ωB97X-D3(BJ) predicts that the gas-phase protolysis IrF6 + (CH3)2NNH2 → Ir(CH3N(CH3)NH)F5 + HF (remark: spin-contaminated) has a Ir-N distance (new bond in the first product) of 1.93 Å, a Ir-N Mayer bond order (new bond in the first product) of 1.05 and a Hirshfeld charge on the Ir in the first product of 0.62 e.